Crystal	Symmetry	Case	Method	Remark	Result
(101)-oriented α-cristobalite SiO2 with 4.9 single surface silanol groups per square nanometer	-	etch step (*CH2)SiF3 + HCl(g) → *CH3 + SiClF3(g) (HCl breaking the last Si-C back bond), 1.63 nm² surface cell	r2SCAN+rVV10	-	slab HOMO energy vs. vacuum before the reaction step -8.29 eV; lowest unoccupied level of the slab relative to the vacuum level before reaction -1.57 eV; difference in outward supercell dipole between the transition state and the starting surface (TS minus surface) -0.23 e Å
monolayer of NbOBr2 isostructural with NbOI2	-	+2% uniaxial strain, halogen-bridged axis, chain axis fixed, relaxed from polar start	PBEsol with spin-orbit coupling	not checked against measurements	valence band maximum relative to the vacuum above (at X) -5.588 eV; Y-point conduction-band minimum (CBM) measured from the upper-surface vacuum level -4.863 eV
2H-MoS2	P6_3/mmc	C substituting for S (C_S), M_tot = 0 μ_B at q = 0, M_tot = 1 μ_B at q = -1	r2SCAN + one-dimensional multiphonon theory with HSE06 coupling	from an extrapolated curve; other routes probably dominate; such values missed their lab check badly, and real capture can be far faster	electron-capture cross section of the 0 charge state at 300 K, direct multiphonon process 2e-20 cm²
amorphous indium-zinc oxide (1:1 In:Zn)	-	In atom (bonded to 4 O; 3.84 Å from the defect) at an O vacancy with one H 2.0 Å away (charge -1; as H on metal; the missing O was bonded to 3 In and 1 Zn; the metals nearest to the vacant site are Zn at 1.5 Å, In at 2.0 Å, In at 2.3 Å, In at 2.8 Å and In at 3.0 Å)	r2SCAN meta-GGA	not checked against measurements; a learned potential made the glass; it may ionize in a larger cell; metals trap two of the electrons, and in HSE06 such forms are almost never as stable as charge +1; without the cell's charged background, about 0.2 eV higher per unit of positive charge; with the core hole its sign may differ	In 1s binding energy shift in the initial-state approximation, relative to the In mean in the pristine film -0.18 eV; In 1s binding energy shift in the initial-state approximation, relative to the same atom without the defect -0.18 eV
cubic Y2O3	Ia-3	Ge on Y's site next to N on O's site, charge +3, spin 1/2, on the Y site with 6 O at a mean 2.28 Å, about C1 symmetry, nucleus: O with 1 Ge at 1.93 Å and 3 Y at 2.35 to 2.40 Å, 2.93 Å from the atom with the most spin	HSE06 hybrid DFT	-	p-orbital spin population in the atom's PAW sphere 0.010 electrons
diamond (space group Fd-3m) doped with 3.12 at.% substitutional tin on carbon sites (5.5×10²¹ atoms/cm³)	-	neutral dopants in a periodic supercell, undoped r2SCAN lattice parameters, without SOC	HSE06 on r2SCAN geometries	not checked against measurements; other states lie between the host-like edges	calculated HOMO–LUMO gap of the doped supercell over the sampled k-points 4.406 eV
acetic acid adsorbed on bare tetragonal SrTiO3(001), TiO2-ended	-	molecularly adsorbed at 0.83 per nm²	RPBE-D3//r2SCAN+rVV10	the real surface's reconstruction is left out; at best metastable, as a reacted form is lower in r2SCAN+rVV10	adsorption energy, negative when adsorption is favourable -0.74 eV
B diffusion along the coincident-site Rh(111)/TaN(0001) heterointerface (Ta-terminated, WC-type TaN)	-	16:13 coincidence cell, rotation angle 13.9°, TaN strained by 1.5% and 1.5%	RPBE	the same calculation in r2SCAN missed its lab check; an idealized interface	energy barrier for interstitial boron migration parallel to [-101] 1.76 eV; energy barrier for interstitial boron migration parallel to [1-21] 1.76 eV